Simulation summary

1. isolated neutral In–Bi atom pair, vs. E_cm, classical scattering on the repulsive part of V(r), lowest state found: scalar-relativistic MP2 (remark: not checked against measurements) momentum-transfer cross section (at 100 eV) 5.87 Å², momentum-transfer cross section (at 300 eV) 3.93 Å²
2. single gas-phase pair of neutral Cs atoms, vs. E_cm, classical scattering on the repulsive part of V(r), lowest state found: scalar-relativistic MP2 (remark: not checked against measurements) momentum-transfer cross section (at 100 eV) 7.30 Å², momentum-transfer cross section (at 300 eV) 4.28 Å²